{"formula": "amorphous In-Zn-O with In:Zn = 1:5", "case": "O atom (bonded to 1 In and 2 Zn; 2.77 Å from the defect) at an O vacancy holding one H (charge -1; as H on metal; the missing O was bonded to 3 In; nearest metals In at 2.1 Å, In at 2.1 Å, In at 2.3 Å, In at 3.5 Å and Zn at 3.5 Å)", "xc": "HSE06 on r2SCAN geometries", "remark": "such values missed their lab check; a learned potential made the glass; it may ionize in a larger cell; metals trap two of the electrons, and in HSE06 such forms are almost never as stable as charge +1", "¹⁷O quadrupolar coupling constant C_Q [MHz]": 4.60}
{"formula": "wurtzite Al0.67Sc0.33N with 6.25% Ca on the cation sublattice compensated by V_N on 2.08% of N sites", "case": "σ = 0, monodomain, single SQS configuration, Al29Sc16Ca3N47", "xc": "DFT (LDA)", "remark": "the same calculation in r2SCAN+rVV10 missed its lab check", "piezoelectric strain constant d33 [pm/V]": 30.8, "piezoelectric strain constant d31 [pm/V]": -11.7, "piezoelectric strain constant d15 [pm/V]": -3.8, "d33,f of a substrate-clamped film along the c axis [pm/V]": 14.57}
{"formula": "a single Cu adatom on Ru(0001) under 1.5% of biaxial tension", "xc": "transition-state theory on r2SCAN+rVV10", "remark": "not checked against measurements", "rate constant k_hop(25 °C) per path, easiest direction [s⁻¹]": 1e+10, "rate constant k_hop(100 °C) per path, easiest direction [s⁻¹]": 3.1e+10, "rate constant k_hop(250 °C) per path, easiest direction [s⁻¹]": 1e+11}
{"formula": "aqueous cleavage of the Sn-O bond of Sn(OH)3-OIn(OH)2(H2O) (a cluster model of an oxide of In, Ga, Zn or Sn, such as IGZO or ITO) by HF with H3O⁺", "case": "pathway with the new ligand coordinating to the metal first, 3 additional explicit waters, preformed etchant complex at 1 mol/L", "xc": "r2SCAN-D4/SMD//B3LYP-D4", "remark": "this method missed its lab check; includes the metal's uptake of water; the metal may hold too few waters; forms with a further bridge, which can be much lower, were left out", "complexation free energy at 25 °C (reactant complex minus separated reactants) [kJ mol⁻¹]": -149.3, "activation free energy from the separated reactants to the first transition state (Sn–F bond formation) at 25 °C [kJ mol⁻¹]": -129.7, "relative free energy of the pre-cleavage intermediate carrying a new non-aqua ligand on the metal (25 °C, sum of isolated reactants set to zero) [kJ mol⁻¹]": -186.3, "Gibbs free energy of TS2 (Sn–O bond cleavage) relative to the separated reactants at 25 °C [kJ mol⁻¹]": -128.1, "ΔG(separated reactants → product complex) at 25 °C [kJ mol⁻¹]": -139.4}
{"formula": "reaction Mo(N(CH3)2)4(g) + 0.3429 CH3CH2I(g) + 4/5 H2(g) → Mo(s) + 24/7 HN(CH3)2(g) + 0.3429 CH2CHI(g) + 2/7 C2H6(g) + 4/7 HCN(g)", "xc": "ωB97M(2) with measured sublimation enthalpies", "remark": "the same calculation in ωB97M-V missed its lab check", "298 K reaction enthalpy [eV]": -0.78}
{"formula": "gas-phase dissociative electron attachment e⁻ + AlPhCl2 → AlPhCl⁻ + Cl", "xc": "ωB97M-V//ωB97X-D3(BJ)", "remark": "not checked against measurements", "thermodynamic threshold (T = 0 K) [eV]": 3.35}
{"formula": "splitting of chemisorbed CH3CH into adsorbed CH3C and a hydrogen adatom on Al-terminated Al3Ti(110)", "xc": "RPBE//rev-vdW-DF2", "activation energy (E_a) relative to the adsorbed reactant state [eV]": 0.61}
{"formula": "pair of neutral Si and Tl atoms in vacuum", "case": "lowest electronic state identified", "xc": "scalar-relativistic r2SCAN", "highest occupied molecular orbital (HOMO) energy at r = 0.25 Å [eV]": -3.70, "highest occupied molecular orbital (HOMO) energy at r = 0.3 Å [eV]": -3.48, "highest occupied molecular orbital (HOMO) energy at r = 0.35 Å [eV]": -2.78, "highest occupied molecular orbital (HOMO) energy at r = 0.4 Å [eV]": -2.35, "highest occupied molecular orbital (HOMO) energy at r = 0.45 Å [eV]": -2.14, "highest occupied molecular orbital (HOMO) energy at r = 0.5 Å [eV]": -2.09}
{"formula": "low-density amorphous InGaZnO4 (5.53 g/cm³)", "case": "O atom (bonded to 2 In, 1 Ga and 1 Zn; 2.98 Å from the defect) at an O vacancy holding two H (charge 0; as two H on metals; the missing O was bonded to 2 In and 2 Zn; nearest metals In at 2.0 Å, Zn at 2.2 Å, In at 2.3 Å, Zn at 2.5 Å and Zn at 3.5 Å)", "xc": "HSE06 on r2SCAN geometries", "remark": "such values missed their lab check; a learned potential made the glass", "¹⁷O quadrupolar coupling constant C_Q [MHz]": -2.56}
{"formula": "pseudomorphic Os on Au(110)", "xc": "r2SCAN+rVV10", "biaxial misfit strain relative to fcc (110) at equal atomic volume (tensile positive) [%]": 7.4}
{"formula": "hexagonal Lu3Ni7B2", "sg": "P63/mmc, #194", "case": "cell and coordinates from the r²SCAN meta-GGA", "xc": "DFT-r2SCAN", "⟨v_F⟩ [×10⁵ m/s]": 3.25}
{"formula": "the gas-phase dissociative ionization e⁻ + HOI → OH⁺ + I + 2 e⁻", "xc": "PBE0-D3(BJ)//ωB97X-D3(BJ)", "remark": "not checked against measurements", "thermodynamic threshold (T = 0 K) [eV]": 14.90}
{"formula": "aluminum nitride", "case": "P replacing N (P_N), +1 charge state with 1 unpaired e⁻", "xc": "DFT-HSE06", "minimum principal value of the onsite force-constant tensor Φ_ii of the phosphorus atom [eV/Å²]": 12.8, "middle eigenvalue of the on-site force-constant matrix of P [eV/Å²]": 19.8, "maximum principal value of the onsite force-constant tensor Φ_ii of the phosphorus atom [eV/Å²]": 19.8}
{"formula": "the reaction Ru(acac)2(CO)2* → Ru(CH3C(O)CC(CH3)O)(acac)(CO)2* + H* on Al-terminated RuAl(100) precovered with 1.9 acac per nm²", "case": "1.61 nm² cell, acac: acetylacetonate", "xc": "harmonic transition-state theory on rev-vdW-DF2", "remark": "this method missed its lab check on clean surfaces' barriers; the barrier may be too high, as the path starts above the reactants' lowest state; any barrier to entering the layer is left out; may be too fast, as any rise to the separated fragments isn't counted", "common logarithm of the reaction probability per surface collision from the gas phase at 300 °C, layer blocking not included": 0.0}
{"formula": "an isolated pair of neutral K and Ti atoms", "case": "lowest electronic state found, relative to the separate atoms", "xc": "scalar-relativistic MP2", "remark": "not checked against measurements; less sure, as one determinant describes the pair poorly", "pair interaction energy at an interatomic distance of 0.5 Å [eV]": 889.1, "pair interaction energy at an interatomic distance of 2 Å [eV]": 2.563, "pair interaction energy at an interatomic distance of 2.2 Å [eV]": 1.581, "pair interaction energy at an interatomic distance of 2.4 Å [eV]": 1.019, "pair interaction energy at an interatomic distance of 2.6 Å [eV]": 0.654, "pair interaction energy at an interatomic distance of 2.8 Å [eV]": 0.415}
{"formula": "one adsorbed platinum atom at a step with a triangular microfacet (B type) on the (111) surface of copper", "xc": "transition-state theory on RPBE with r2SCAN+rVV10's prefactor", "remark": "the same calculation in r2SCAN+rVV10 missed its lab check on barriers; the adatom is metastable, as it's lower once it enters or rearranges the surface; only a scale, as the barrier is under 3 kT", "single-path rate of terrace migration by hopping at 25 °C [s⁻¹]": 3.2e+11, "single-path rate of terrace migration by hopping at 100 °C [s⁻¹]": 4.2e+11, "single-path rate of terrace migration by hopping at 250 °C [s⁻¹]": 5.8e+11, "single-path rate of terrace migration by hopping at 400 °C [s⁻¹]": 6.9e+11}
{"formula": "wet-etch step in which H3PO4 in water breaks the Si-N bond of the SiCN cluster model Si(CH3)(OH)2-NHSiH3", "case": "associative attack at 1 molar etchant, with 3 more water molecules included explicitly", "xc": "r2SCAN-D4/SMD//B3LYP-D4", "remark": "this method missed its lab check", "complexation free energy at 25 °C (reactant complex minus separated reactants) [kJ mol⁻¹]": 9.8, "activation free energy from the separated reactants to the first transition state (Si–O bond formation) at 25 °C [kJ mol⁻¹]": 38.6, "ΔG of the adduct intermediate with respect to the separate reactants at 25 °C [kJ mol⁻¹]": 3.8, "Gibbs free energy of TS2 (Si–N bond cleavage) relative to the separated reactants at 25 °C [kJ mol⁻¹]": 5.5, "ΔG(separated reactants → product complex) at 25 °C [kJ mol⁻¹]": -44.9}
{"formula": "zinc-blende SiGe", "sg": "F-43m", "case": "B on Si's site next to a vacancy of Si, an ordered alloy, charge -1, spin 1, about Cs symmetry, nucleus: Ge with 3 Si at 2.42 Å, with the most spin", "xc": "DFT-HSE06", "remark": "the isotropic part lacks core polarization", "a_iso(⁷³Ge) [MHz]": -110, "⁷³Ge axial hyperfine parameter b (defined by A∥ = a + 2b) [MHz]": -7.37}
{"formula": "splitting of adsorbed Ta(NH2)Br3 into adsorbed Ta(NH)Br3 and one hydrogen adatom on the nitrogen-terminated (10-11) plane of epsilon-phase TaN", "xc": "rev-vdW-DF2", "remark": "this method puts whole depositions too far uphill", "reaction energy for separately adsorbed reactants and products [eV]": -1.01}
{"formula": "an antiparallel bilayer of GaSe-type AlS on H-MoTe2 in AbA CbbC stacking", "case": "sites lettered from the bottom, anions in capitals, strained to a common lattice", "xc": "HSE06-D3(BJ) on r2SCAN+rVV10 geometries", "remark": "not checked against measurements; sensitive to the layer spacing, which this method didn't relax", "energy relative to AbA BaaB stacking [meV per unit cell]": 17.87}
{"formula": "hexagonal osmium", "sg": "P63/mmc, #194", "case": "isolated 0.43 nm thick (0001) slab, 2-atomic-layer film with current flowing along [11-20] at 300 K", "xc": "PBEsol + non-self-consistent spin-orbit coupling on rescaled r2SCAN geometries", "remark": "not checked against measurements", "conductance per unit width in the ballistic limit (Fermi energy shifted by -0.2 eV) [G₀/nm]": 7.61, "conductance per unit width in the ballistic limit (Fermi energy shifted by -0.1 eV) [G₀/nm]": 8.09, "conductance per unit width in the ballistic limit (Fermi energy shifted by +0.1 eV) [G₀/nm]": 9.74, "conductance per unit width in the ballistic limit (Fermi energy shifted by +0.2 eV) [G₀/nm]": 10.4}
{"formula": "Gd-doped wurtzite AlN with Gd on 8.33% of cation sites", "case": "(0001) film, ε_xx = ε_yy = -2%, single SQS cell (Al44Gd4N48)", "xc": "r2SCAN+rVV10", "remark": "this method missed its lab check", "in-plane optical dielectric constant (perpendicular to c)": 4.50, "ε∞ (E ∥ c)": 4.70}
{"formula": "Re(C5H5)(CO)3 crystal", "case": "hypothetical molecular crystal, P21/c, primitive cell containing 4 f.u., structure prototype: the Mn analog", "xc": "r2SCAN-D4//rev-vdW-DF2", "remark": "the same calculation in rev-vdW-DF2 missed its lab check on differences between like compounds; melting and decomposition are ignored; this method overstates metal-organics' vapor pressures, on average over tenfold; a very soft mode may overstate the entropy and pressure", "common logarithm of the equilibrium vapor pressure in Pa at 25 °C": 0.9, "common logarithm of the equilibrium vapor pressure in Pa at 75 °C": 3.0, "common logarithm of the equilibrium vapor pressure in Pa at 125 °C": 4.5, "sublimation temperature at 1 Torr vapor pressure [K]": 326}
{"formula": "amorphous multicomponent oxide with In, Ga and Zn cations in a mole ratio of 4:2:3", "case": "In atom (bonded to 6 O; 3.39 Å from the defect) at an O vacancy (charge +2; the missing O was bonded to 2 In and 2 Ga; nearest metals Ga at 2.3 Å, In at 2.3 Å, Ga at 2.6 Å, In at 2.6 Å and In at 3.4 Å)", "xc": "LAK on r2SCAN geometries", "remark": "such values missed their lab check, which had only other elements; a learned potential made the glass", "¹¹⁵In quadrupolar coupling constant C_Q [MHz]": 229}